r2SCAN+rVV10 predicts that a surface Ti atom (bonded to 8 Si, and to N of the adsorbate; 0.1 Å above the adsorbate-free surface's top heavy atom; one of 2 alike) beside intact adsorbed Hf(NMe2)4 on pristine C54 TiSi2(001) (adsorption density 0.64 nm⁻²) (remark: the thin slab distorts; the surface is metastable, as it has a lower form) has a minimum Ti–Si bond length of 2.64 Å, a longest Ti–Si bond length of 2.93 Å and a length of the Ti-N bond to the adsorbed species of 2.11 Å.